* hydroxylated monoclinic HfO2(-111) surface (2.3 terminal OH/nm², 2.3 bridging OH/nm²), surface Hf atom (bonded to 6 O, and to Cl of the adsorbate; 1.8 Å below the adsorbate-free surface's top heavy atom; one of 2 alike) beside intact adsorbed InCl3, at a coverage of 0.76/nm²: r2SCAN on r2SCAN+rVV10 geometries net Bader charge of the hafnium atom in the ground state 2.64 e, Hf Bader charge (core-hole state, incl. hole charge) 2.77 e, initial-state ΔBE(Hf 4f7/2) range across like atoms (max − min) 0.10 eV